First-principles data

r²SCAN+rVV10 predicts that Ru(10-11) [P63/mmc] grown on TiAl3(112) [I4/mmm] has a work per unit area to separate the interface into two free surfaces of 5.46 J/m2, a shortest nearest-neighbor distance across the interface of 2.49 angstrom and a contact potential difference of 0.805 eV.
r²SCAN+rVV10 predicts that Co2Si(001) [Pnma] grown on Nb2O5(100) [C2/c] (remark: this method failed a lab check: work of separation) has a work per unit area to separate the interface into two free surfaces of 1.42 J/m2.
r²SCAN+rVV10 gives Pt(111) [Fm-3m] grown on Sr3GaN3(0001) [P63/m] (remark: this method failed a lab check: work of separation) a work per unit area to separate the interface into two free surfaces of 2.19 J/m2.
r²SCAN+rVV10 gives BP(110) [F-43m] grown on RbIO3(11-20) [R3m] a work per unit area to separate the interface into two free surfaces of 0.864 J/m2, a shortest nearest-neighbor distance across the interface of 1.52 angstrom and a dipole-induced potential shift at the interface of -0.603 eV.
r²SCAN+rVV10 predicts that the bixbyite-structured Y2O3(110)/V(110) interface (remark: this method failed a lab check: a work of adhesion's change between two substrates) has a reversible work per unit area to separate the interface into two free surfaces of 1.72 J/m2, a work of adhesion (limited to the metal's work of cohesion) of 1.72 J/m2 and a contact angle of 114 °.
r²SCAN+rVV10 gives bilayer ScTe3 (remark: this method failed a lab check: work of separation) an energy per unit area required to separate the layers of 0.389 J/m2.
r²SCAN+rVV10 predicts that Zr5Ge3(10-10) [P63/mcm] grown on MoSe2(0001) [P63/mmc] (remark: this method failed a lab check: work of separation) has a work per unit area to separate the interface into two free surfaces of 1.57 J/m2.
r²SCAN+rVV10 gives MoTe2(001) [P21/m] grown on Ge2As2Te5(0001) [P-3m1] (remark: this method failed a lab check: work of separation) a work per unit area to separate the interface into two free surfaces of 0.296 J/m2.